Calculated properties

Compound & Symmetry & Case & Method & Result \\
\hline
ordered Rb₀.₅K₀.₅FeF₃ & I422 & transition: Néel & r2SCAN linear response & spin-wave bandwidth (linear response) 25 meV; magnon velocity from linear response 9.5 km s⁻¹ \\
LaFeN₂ & P3₁21 & - & r2SCAN linear response & spin-wave bandwidth (linear response) 343 meV; paramagnetic Curie temperature θp from linear-response theory -2109 K; magnon velocity from linear response 116.9 km s⁻¹ \\